First-principles data

Compound & Symmetry & Case & Functional & Result & measured \\
\hline
BaSnS2 & - & (010) film, about 12 Å thick, with Ca for the outermost Ba & PBE & computed band gap 1.78 eV & - \\
ordered Ba₀.₇₅Sr₀.₂₅ & Fm-3m & neutral Sr monovacancy, 32-atom cell & PBEsol & mean outward shift of the defect site's first shell of neighbours -0.147 Å; largest shift of a host atom 0.185 Å & - \\
CuO₄Sr₂ & - & (001) slab, about 12 Å thick (on the ordered crystal's own axes), with Pb for the outermost Sr & PBEsol & work function 4.96 eV & - \\
(11-20)-oriented CuInS₂ surface & P6₃/mmc & 9.8 Å film & r2SCAN & electron affinity 4.31 eV & CuInS2 (chalcopyrite, I-42d): electron affinity = 4.04 eV \\